Simulation summary

Mg(HSO4)2·H2O (space group C2/c) was studied in r²SCAN+rVV10, where its magnetic moment equals 0.0 μB per atom.